First-principles data

compound & symmetry & system & method & result \\
\hline
Y$_2$BeMoO$_7$ & Cm & - & r2SCAN meta-GGA & volume 14 A^3/atom \\
Mg$_2$PtCd & Fm$\bar{3}$m & wavelength: 633, thickness: 10 & PBEsol, for the best-conducting or the mean polarisation & energy of the first plasmon for the polarisation of highest conductivity or averaged over polarisations 12.59 eV \\
LiPtAuIn$_4$ & P4/mmm & - & phonons alone in PBEsol, at 300 K & electron mean free path λ (300 K) 14.8 nm \\
LiCaCd & Cmcm & - & r²SCAN, for the best-conducting or the mean polarisation & energy of the first plasmon for the polarisation of highest conductivity or averaged over polarisations 8.64 eV \\
La$_2$Th$_3$Si$_3$C & P6$_3$/mcm & - & r²SCAN+rVV10 & formation energy per atom -0.6 eV per atom \\
MgRh$_2$Zn & Fm$\bar{3}$m & - & phonons alone in PBEsol, at 300 K & electron mean free path λ (300 K) 12.2 nm \\
Nb$_6$GeSb & Pm$\bar{3}$ & (201) slab & r2SCAN meta-GGA & γ$_{surf}$ 2.1 J m-2 \\
ZrMnAs & P$\bar{6}$2m & - & r²SCAN, from the Fermi surface & average plasma frequency 2.18 eV \\
NaMoO$_2$(PO$_4$) & P2$_1$/c & - & r2SCAN meta-GGA & static ε$_r$ 12 \\
Cd$_2$B$_5$O$_9$At·H$_2$O & P1 & - & crystal optics for second-harmonic generation (r²SCAN's bands, shifted to HSE06's gap) & shortest phase-matched second-harmonic wavelength 376 nm; optical anisotropy Δn (1064 nm) 0.086; walk-off angle along the optimal phase-matching direction at 1064 nm 1.8 degrees \\
SrPtGa$_4$Si$_2$ & R$\bar{3}$m & - & r²SCAN+rVV10 & signed spin polarisation of the current (majority +, minority −) 0.0 %; square root of the Fermi-surface average of v_F² 7.37 10⁵ m/s; lowest plasma frequency ω$_p$ along any direction 3.42 eV; ρ × λ 24.6 10⁻¹⁶ Ω m²; resistivity times electron mean free path along the axis where the product is smallest 21.4 10⁻¹⁶ Ω m²; resistivity times electron mean free path along the axis where the product is largest 35.0 10⁻¹⁶ Ω m² \\
NaBaIr$_4$As$_4$ & Cmmm & - & r²SCAN+rVV10 & formation energy per atom -0.6 eV per atom \\
TiNbMo & I4mm & - & r2SCAN meta-GGA & calculated bandgap energy 0.0 eV \\
Nb$_4$CoGe & I422 & - & r2SCAN meta-GGA & calculated bandgap energy 0.0 eV \\
SrPd$_3$B$_2$ & P6/mmm & - & r2SCAN meta-GGA & volume 14 A^3/atom \\
KY$_2$InTe$_4$ & R$\bar{3}$m & - & r²SCAN+rVV10, averaged at 300 K & ⟨m$_h$*⟩ 0.43 m_0 \\